Computed values

According to PBEsol, a neutral Hf vacancy (site 3 of 3) in Hf5MoN6 (P-6m2) (48-atom cell) has a density of states within about 0.4 eV of the Fermi level of 0.350 states/eV per atom.

According to HSE06, Al1 S3 Y4 (No. 65) has a density of states within about 0.4 eV of the Fermi level of 0.298 states/eV per atom.